Calculated properties

Calculations on Pb3TeSeBr2 (space group P-1) with PET-MAD-S 1.6 (machine-learned potential) yield a polycrystalline shear modulus in the Voigt-Reuss-Hill approximation of 8.26 GPa, a Young's modulus (Voigt–Reuss–Hill average) of 20.66 GPa, a highest Gamma-point phonon wavenumber of the calculated cell of 135.1 cm⁻¹, a mixing energy relative to Pb3Te2Br2 and Pb3Se2Br2 in the C2/m structure of 9.103 meV per atom, a νH of 0.251 and a polycrystalline P-wave velocity of 1.981 km s⁻¹.
With SevenNet-l3i5 (machine-learned potential), we obtain for Hf2TiVN4 (space group R-3m) a polycrystalline shear modulus in the Voigt-Reuss-Hill approximation of 103.6 GPa, a Young's modulus (Voigt–Reuss–Hill average) of 273.9 GPa, a C11 of 389.3 GPa, a C12 of 203.2 GPa, a C13 of 183.1 GPa and a C33 of 382.4 GPa.
With PET-OMat-S (machine-learned potential), we obtain for PdFeZr2 (space group P4/mmm) (remark: doubtful: it relaxed to a cell whose proportions differ from the given one's by over 8%) a polycrystalline shear modulus in the Voigt-Reuss-Hill approximation of 25.28 GPa, a Young's modulus (Voigt–Reuss–Hill average) of 71.10 GPa, a C11 of 155.4 GPa, a C12 of 88.77 GPa, a C13 of 128.9 GPa and a C33 of 183.1 GPa.
With PET-MAD-S 1.6 (machine-learned potential), we obtain for AuCaBa2 (space group R3m) a polycrystalline shear modulus in the Voigt-Reuss-Hill approximation of 4.95 GPa, a Young's modulus (Voigt–Reuss–Hill average) of 13.18 GPa, a C11 of 20.87 GPa, a C12 of 8.36 GPa, a C13 of 9.41 GPa and a C33 of 21.71 GPa.
With SevenNet-l3i5 (machine-learned potential), we obtain for NbTa11 (space group Cmmm) a polycrystalline shear modulus in the Voigt-Reuss-Hill approximation of 19.89 GPa, a Young's modulus (Voigt–Reuss–Hill average) of 57.70 GPa, a νH of 0.451, a polycrystalline P-wave velocity of 3.749 km s⁻¹, a shear sound speed (polycrystalline) of 1.124 km s⁻¹ and a θD from the mean sound velocity of 144.7 K.
Calculations on Ca2N2S (space group C2/c) with PET-MAD-S 1.6 (machine-learned potential) yield a polycrystalline shear modulus in the Voigt-Reuss-Hill approximation of 33.56 GPa, a Young's modulus (Voigt–Reuss–Hill average) of 84.49 GPa, a νH of 0.259, a polycrystalline P-wave velocity of 6.246 km s⁻¹, a shear sound speed (polycrystalline) of 3.562 km s⁻¹ and a θD from the mean sound velocity of 453.0 K.
With PET-OMAD-S (machine-learned potential), we obtain for Rh9Sc2La (space group C2/m) (remark: doubtful: the cell is unstable against strain in DFT) a polycrystalline shear modulus in the Voigt-Reuss-Hill approximation of 47.67 GPa, a Young's modulus (Voigt–Reuss–Hill average) of 131.7 GPa, a νH of 0.381, a polycrystalline P-wave velocity of 5.043 km s⁻¹, a shear sound speed (polycrystalline) of 2.212 km s⁻¹ and a θD from the mean sound velocity of 292.6 K.
Calculations on Al2AuPtCa (space group Fmm2) with PET-MAD-S 1.6 (machine-learned potential) yield a polycrystalline shear modulus in the Voigt-Reuss-Hill approximation of 31.57 GPa, a Young's modulus (Voigt–Reuss–Hill average) of 85.17 GPa, a νH of 0.349, a polycrystalline P-wave velocity of 4.067 km s⁻¹, a shear sound speed (polycrystalline) of 1.958 km s⁻¹ and a θD from the mean sound velocity of 243.0 K.